## CaZrCo4Si4 [C2/m], (010) surface, 3.8 Å film
PW91 results
remark: doubtful: it includes the strain energy of another functional's geometry
E_surf: 2.10 J/m2

## wurtzite InN (10-10) [P63mc], 12.3 Å film
DFT-PBEsol results
E_surf: 1.37 J/m2

## Bi4S3Te3 [Cm]
PBE+D3(BJ) results
remark: doubtful
electron effective mass m*: 0.32 m₀

## CuAu-type GaInP2
PET-OMat-S (machine-learned potential) results
bulk modulus: 67 GPa

## B2CNi2Y [I4/mmm], neutral B interstitial, 30-atom cell, from the pure elements
DFT-r2SCAN results
remark: doubtful: it includes the strain energy of another functional's geometry
formation energy E_f: 1.55 eV

## LaNbO8TaY [C2]
MACE-MPA-0 (machine-learned potential) results
isotropic aggregate VS: 2.917 km s⁻¹
Debye temperature derived from elastic moduli: 408.5 K

## HgMgS2 [R3m], substitutional As impurity at the S site (next to 1 Hg and 3 Mg), 1 in 14
DFT-PBE results
cell parameter a: 4.156 Å
unit-cell parameter c: 20.21 Å
average distance from the impurity site to the 4 nearest atoms: 2.593 Å
atomic volume change ΔΩ/Ω0: 1.111 %

## AlGaP2 (100) [P-4m2], 5.8 Å film
DFT-PBE results
electron affinity (EA): 5.03 eV

## HfO4Zr, nanosheet
DFT-PBEsol results
calculated energy band gap: 4.51 eV

## NiAs-type ILa (11-20), 8.0 Å film
DFT-PBE results
E_surf: 0.55 J/m2

## As2Ga3P (010) [Imm2], 17.8 Å film
RPBE+D3 results
ionization potential (IP): 4.92 eV

## MgO3Zn2 [P3m1], substitutional Y impurity at the Mg site (site 1 of 2), 1 in 6
DFT-r2SCAN results
energy of substitution: -0.19 eV